Compound; Symmetry; Method; Magnetic moment per atom [μ_B/atom]
cubic scandium fluoride; -; r2SCAN+D4; 0.00
Li2C6I; R3m, rhombohedral; r2SCANh; 0.00